Simulation summary

An O atom (bonded to 2 In and 2 Zn; 3.56 Å from the defect) at an O vacancy (charge +2; the missing O was bonded to 1 In, 1 Ga and 1 Zn; nearest metals In at 2.2 Å, Zn at 2.2 Å, Ga at 2.8 Å, Zn at 3.1 Å and In at 3.5 Å) in low-density a-InGaZnO4 model with ρ = 5.24 g·cm⁻³ was studied in r²SCAN (remark: such values missed their lab check; a learned potential made the glass; includes a lasting rearrangement of the glass), where its oxygen-17 quadrupolar coupling C_Q equals -3.21 MHz and its quadrupolar asymmetry parameter η_Q equals 0.72.